Computed values

gas-phase product complex Rh(N(CH3)2)Cl2·Al(N(CH3)2)2Cl from the ligand exchange RhCl3 + Al(N(CH3)2)3, multiplicity = 1 / ωB97X-D3(BJ) / Rh–Cl distance (bond broken in the reaction) 4.76 Å / Mayer bond order of the reaction's scissile Rh–Cl bond 0.00 / Al–N distance (bond broken in the reaction) 4.09 Å / Mayer bond order of the reaction's scissile Al–N bond 0.00 / Rh-N bond distance (bond that forms during the reaction) 1.84 Å / rhodium-nitrogen bond order from Mayer analysis for the bond that the reaction forms 1.17